With PBEsol ΔSCF on r2SCAN+rVV10 geometries, we obtain for a surface Si atom (bonded to 3 Co and 3 Si, and to C of the adsorbate; level with the adsorbate-free surface's top heavy atom) beside intact adsorbed CH3 on clean CoSi<sub>2</sub>(111) surface with Si–Co–Si trilayer termination (adsorption density 0.91 nm⁻²) (remark: its lab check passed, but had no case like this) a core-level Si 2p3/2 binding energy (from the Fermi level, calibrated to one measured line) of 99.17 eV and a core-level Si 2p3/2 binding-energy shift (relative to the substrate's own line) of -0.41 eV.
Calculations on a Si atom (in SiH2; bonded to 2 H, and to O and Si of the surface) of reacted SiH2 (inserted into a surface Si-O bond) on SiO<sub>2</sub> (amorphous, 4.1 surface OH per nm²) (adsorption density 0.69 nm⁻²) with PBEsol ΔSCF on r2SCAN+rVV10 geometries (remark: its lab check passed, but had no case like this; one small patch, and a learned potential made the glass; the surface is metastable, as it has a lower form; other products may be lower) yield a core-level Si 2p3/2 binding energy (from the vacuum level of the adsorbate-free surface, calibrated to one measured line) of 107.00 eV and a core-level Si 2p3/2 binding-energy shift (relative to the substrate's own line) of -1.59 eV.
With r2SCAN ΔSCF on r2SCAN+rVV10 geometries, we obtain for a surface Si atom (bonded to Cl and 2 Si, and to C of the adsorbate; 1.8 Å below the adsorbate-free surface's top heavy atom) beside reacted EtCOOH (inserted into a surface Si-Si bond) on Si(100)-(2×1):Cl with Cl–Si–Si–Cl dimers (adsorption density 0.85 nm⁻²) (remark: other products may be lower) a core-level Si 2p3/2 binding energy (from the vacuum level of the adsorbate-free surface, calibrated to one measured line) of 105.87 eV, a core-level Si 2p3/2 binding-energy shift (relative to the substrate's own line) of 0.95 eV, an initial-state part of the Si 2p3/2 shift (relative to the substrate's own line) of 0.53 eV and a final-state (screening) part of the Si 2p3/2 shift (relative to the substrate's own line) of 0.42 eV.
Calculations on a surface Si atom (bonded to 4 Ni and Si, and to As of the adsorbate; 0.1 Å above the adsorbate-free surface's top heavy atom) beside reacted AsH3 (split into AsH (on Ni and Si) and 2 × H (on Si)) on clean NiSi(010) surface (indexed in Pnma with b as the shortest axis) (adsorption density 0.89 nm⁻²) with r2SCAN ΔSCF on r2SCAN+rVV10 geometries (remark: its lab check passed, but had no case like this; the thin slab distorts; the surface is metastable, as it has a lower form; other products may be lower) yield a core-level Si 2p3/2 binding energy (from the Fermi level, calibrated to one measured line) of 99.42 eV, a core-level Si 2p3/2 binding-energy shift (relative to the substrate's own line) of -0.14 eV, an initial-state part of the Si 2p3/2 shift (relative to the substrate's own line) of -0.07 eV and a final-state (screening) part of the Si 2p3/2 shift (relative to the substrate's own line) of -0.07 eV.
With RPBE ΔSCF on r2SCAN+rVV10 geometries, we obtain for clean C54-TiSi<sub>2</sub>(001) (remark: its lab check passed, but had no case like this; the thin slab distorts; the surface is metastable, as it has a lower form) a core-level Si 2p3/2 binding energy (interior line, in the bulk, from the Fermi level, calibrated to one measured line) of 99.08 eV.
With PBEsol ΔSCF on r2SCAN+rVV10 geometries, we obtain for a surface Si atom (bonded to 3 N, and to Cl of the adsorbate; 0.2 Å below the adsorbate-free surface's top heavy atom) beside reacted HCl (split into Cl (on Si) and H (on N)) on bare β-Si<sub>3</sub>N<sub>4</sub> (0001) surface (adsorption density 0.67 nm⁻²) (remark: its lab check passed, but had no case like this; the surface is metastable, as it has a lower form; other products may be lower) a core-level Si 2p3/2 binding energy (from the vacuum level of the adsorbate-free surface, calibrated to one measured line) of 107.56 eV and a core-level Si 2p3/2 binding-energy shift (relative to the substrate's own line) of 0.83 eV.